{"formula": "KCd2SbSe4", "sg": "C2", "xc": "r2SCAN+rVV10", "formation energy [eV/atom]": -0.66}